First-principles data

Q: What does r2SCAN give for Zr7In3N2 (space group Cmmm)?
A: The shear modulus of elasticity is 54 GPa and the Young's modulus of elasticity is 141 GPa.

Task: estimate the r2SCAN result for Lu2ZrO5 (space group P-1).
Answer: shear modulus of elasticity 80 GPa and Young's modulus of elasticity 206 GPa

Q: What does r2SCAN give for orthorhombic BaMgO2 (space group #62)?
A: The shear modulus of elasticity is 47 GPa and the Young's modulus of elasticity is 116 GPa.

Q: What does r2SCAN give for orthorhombic bismuth oxysulfide (space group #58)?
A: The shear modulus of elasticity is 30 GPa and the Young's modulus of elasticity is 77 GPa.

Q: What does r²SCAN+rVV10 give for tetragonal LiGa3As2Se2 (space group #115)?
A: The shear modulus of elasticity is 29 GPa and the Young's modulus of elasticity is 74 GPa.

Q: What does r²SCAN+U give for orthorhombic BaY2NiO5 (space group #71)?
A: The shear modulus of elasticity is 76 GPa and the Young's modulus of elasticity is 195 GPa.

Task: estimate the r²SCAN+rVV10 result for tetragonal Sr3Ti2O6 (space group #139).
Answer: shear modulus of elasticity 76 GPa and Young's modulus of elasticity 192 GPa

Task: estimate the r²SCAN+rVV10 result for tetragonal Y5CS4 (space group #87).
Answer: shear modulus of elasticity 67 GPa and Young's modulus of elasticity 166 GPa

Task: estimate the r2SCAN result for tetragonal Sc2TiIr5B2 (space group #127).
Answer: shear modulus of elasticity 134 GPa and Young's modulus of elasticity 341 GPa

Q: What does r2SCAN give for sillenite PbBi12O20?
A: The shear modulus of elasticity is 33 GPa and the Young's modulus of elasticity is 84 GPa.

Task: estimate the r2SCAN result for rhombohedral Al2Hf5N3 (space group #166).
Answer: shear modulus of elasticity 131 GPa and Young's modulus of elasticity 316 GPa

Task: estimate the r²SCAN+rVV10 result for monoclinic ZnIn2GeN4 (space group #7).
Answer: shear modulus of elasticity 73 GPa and Young's modulus of elasticity 192 GPa

Q: What does r2SCAN give for orthorhombic Nb2Ge (space group #62)?
A: The shear modulus of elasticity is 101 GPa and the Young's modulus of elasticity is 256 GPa.

Q: What does r2SCAN give for orthorhombic Y2OsC2 (space group #62)?
A: The shear modulus of elasticity is 80 GPa and the Young's modulus of elasticity is 200 GPa.

Q: What does r2SCAN give for triclinic Ag16Ta15MoO48 (space group #1)?
A: The shear modulus of elasticity is 73 GPa and the Young's modulus of elasticity is 193 GPa.

Q: What does r²SCAN+rVV10 give for La4Bi2O (space group P4/nmm)?
A: The shear modulus of elasticity is 33 GPa and the Young's modulus of elasticity is 83 GPa.

Task: estimate the r2SCAN result for rhombohedral Ni2PtSi4 (space group #166).
Answer: shear modulus of elasticity 73 GPa and Young's modulus of elasticity 192 GPa

Q: What does r2SCAN give for tetragonal Sm8RhPd7Sb16 (space group #119)?
A: The shear modulus of elasticity is 32 GPa and the Young's modulus of elasticity is 83 GPa.

Task: estimate the r2SCAN result for triclinic ScIn28Ga3O48 (space group #2).
Answer: shear modulus of elasticity 67 GPa and Young's modulus of elasticity 178 GPa

Task: estimate the r2SCAN result for orthorhombic BaLaCuTe3 (space group #62).
Answer: shear modulus of elasticity 19 GPa and Young's modulus of elasticity 47 GPa

Q: What does r²SCAN+rVV10 give for monoclinic CuC6O4N6H4 (space group #12)?
A: The shear modulus of elasticity is 9 GPa and the Young's modulus of elasticity is 23 GPa.

Q: What does r²SCAN+rVV10 give for orthorhombic Nb2PdSn (space group #71)?
A: The shear modulus of elasticity is 51 GPa and the Young's modulus of elasticity is 140 GPa.

Task: estimate the r2SCAN result for L12 Pt3Zn (space group Pm-3m).
Answer: shear modulus of elasticity 73 GPa and Young's modulus of elasticity 198 GPa

Task: estimate the r2SCAN result for triclinic FeIn8(PF6)7F6 (space group #1).
Answer: shear modulus of elasticity 4 GPa and Young's modulus of elasticity 11 GPa